Calculations on LiBH4 [Cc] (wavelength: 1064) with at 1064 nm, r²SCAN carried to HSE06's gap by Miller's rule yield a max. d_eff (phase-matched, λ = 1064 nm) of 0.00 pm/V, a NLO FOM d²/n³ (phase-matched, 1064 nm) of 0.00 pm²/V², a powder d_eff (λ = 1064 nm) of 0.30 pm/V and a max. d_SHG (all polarizations parallel, λ = 1064 nm) of 0.64 pm/V.
With at 1064 nm, r²SCAN carried to HSE06's gap by Miller's rule, we obtain for ZnIBr [I212121] (wavelength: 1064) a max. d_eff (phase-matched, λ = 1064 nm) of 0.00 pm/V, a NLO FOM d²/n³ (phase-matched, 1064 nm) of 0.00 pm²/V², a powder d_eff (λ = 1064 nm) of 5.05 pm/V and a max. d_SHG (all polarizations parallel, λ = 1064 nm) of 6.90 pm/V.